Within CCSD(T) embedded in RPA+, Mg vacancy (v_Mg) diffusion in magnesium oxide MgO (charge state -2) (remark: not checked against measurements) is found to have a barrier height for a single migration step of 2.97 Å (shortest jump length) of 2.08 eV.
Within RPA+ on HSE06's orbitals, Oᵢ diffusion in BAs (zinc-blende, charge state 0) (remark: In earlier runs, with structures that HSE06 relaxed itself, its barrier was 2.33 eV, so r2SCAN's may not suit this or the later methods; this method missed its lab check) is found to have an E_m (3D) of 2.42 eV.